Hf4AuC2P (#187), (11-20) face, 5.0-Å-thick slab | HSE06 hybrid DFT | computed band gap 0.0 eV
B2 TiRu, Gd atom occupying a Ti lattice site, 1-in-16 replacement | PET-OMat-S (machine-learned potential) | substitution energy 2.2 eV
Cu2GeS3 (Imm2), Zn substituting for Cu, 1 in 10 | DFT-LDA (remark: doubtful: it includes the strain energy of another functional's geometry) | substitution energy -0.3 eV
Rb2NaYCl6 (#225) | DFT (PBEsol) | bulk modulus 21 GPa
Ga3AlSb4 (#20), In atom occupying an Al lattice site, 1-in-4 replacement | r2SCAN meta-GGA | substitution energy 0.1 eV
Ca2ScO3, (001)-oriented film, parent-cubic {110} orientation, with a thickness of about 10 Å | HSE12s | computed band gap 0.0 eV
MgY2Ga2 (#127), (100) face, 3.7-Å-thick slab | r2SCAN meta-GGA | work function 3.1 eV
Ag2CrGaF8 (#65), (010) face, 7.6-Å-thick slab | HSE06 hybrid DFT | largest spin moment on one atom 2.568 μB
ScHf3Pt2 (#26) | BLYP (remark: doubtful: it includes the strain energy of another functional's geometry) | energy of formation -0.9 eV per atom
Pb3SnS4 (#12), (010) face, 4.1-Å-thick slab | HSE06 hybrid DFT | ionization potential 5.2 eV
SrCaInN (#63), (001) face, 14.8-Å-thick slab | PET-MAD-S 1.6 (machine-learned potential) | surface energy 0.7 J/m²
CaAu2In (#194), (10-10) face, 12.2-Å-thick slab | DFT (PBEsol) | work function 3.6 eV
L12 AgCu3 (#221), (111) face, 8.6-Å-thick slab | DFT (PBEsol) | density of states within about 0.2 eV of the Fermi level 0.268 states/eV per atom
NiCu2Al3 (P4/mmm), Au substituting for Cu, 1 in 8 | r2SCAN meta-GGA | substitution energy 0.1 eV
SrCa2MgAu4 (#166), In atom occupying a Mg lattice site, 1-in-4 replacement | DFT (PBEsol) | density of states within about 0.4 eV of the Fermi level 0.510 states/eV per atom
Ga6NP3As2 (Pm) | r2SCAN meta-GGA | energy of formation -0.4 eV per atom
Sn2Si7C (#160) | DFT (PBEsol) | lowest optical phonon at the zone centre (negative if imaginary) 46.75 cm⁻¹
Ta9As2Te16 (P1), close pair | r2SCAN+D3(BJ) (remark: doubtful: the cells may differ in a second way, such as a distortion that only some of them made, so their differences needn't come from the stated change) | interaction energy of the pair (negative for attraction) 0.043 eV
Ni2AuAgSn4 (#12) | r2SCAN meta-GGA | lattice constant a 12.89 Å | lattice constant b 4.107 Å | lattice constant c 7.123 Å | density 9.482 g/cm³ | mean distance to the nearest neighbour 2.631 Å | β of the conventional cell 123.6 °
Sr2ScNbO6 (C2/m), N substituting for O (5-fold site), 1 in 24 | HSEsol | computed gap between filled and empty levels 1.923 eV | net spin moment of the cell 1 μB | largest spin moment on one atom 0.678 μB
WCo4Rh4 (#8) | HSE06 hybrid DFT | net moment 1.1 μB per atom
D03 Fe3Ga (#225), vanadium atom occupying a Ga lattice site, 1-in-8 replacement | r2SCAN+rVV10 (remark: doubtful) | substitution energy -0.5 eV
As2O3 (arsenic trioxide) (#5), 2D sheet, 3 monolayers | HSE06+D3 | computed band gap 4.8 eV [experimental value: bulk As2O3 (monoclinic, P21/c): band gap 4.0 eV]
Pt12AgZn3 (P4/mmm), neutral Pt vacancy (site 3 of 5), 32-atom cell | r2SCAN+rVV10 | density of states within about 0.4 eV of the Fermi level 0.722 states/eV per atom
La2AlSi (#26), (010) face, 12.1-Å-thick slab | HISS+SOC | computed band gap 0.0 eV
WMo3Se4Te4 (#8), 2D sheet, 1 monolayer | HSEsol | computed band gap 1.9 eV
CaRu6P4 (#187), neutral P monovacancy (6-fold site), 33-site supercell | r2SCAN-L | density of states within about 0.4 eV of the Fermi level 0.729 states/eV per atom
TiTaSi (P31m), neutral Ta-on-Ti antisite, 27-atom cell, from the pure elements | DFT-LDA (remark: doubtful: it includes the strain energy of another functional's geometry) | defect formation energy 0.7 eV
BaSrSnTiO6 (#216) | DFT-LDA | computed band gap 3.2 eV
YTa3N6 (#11) | RS-DDH+SOC | computed widest gap near the Fermi level 1.083 eV | computed gap between filled and empty levels 1.083 eV
Pd5Sn (#12), (110) face, 10.8-Å-thick slab | PET-MAD-S 1.6 (machine-learned potential) | surface energy 1.6 J/m²
FeNi5B6 (Amm2), neutral Fe-on-Ni antisite (site 2 of 3), 36-atom cell, from the pure elements | r2SCAN+rVV10 (remark: doubtful: it includes the strain energy of another functional's geometry) | defect formation energy -0.1 eV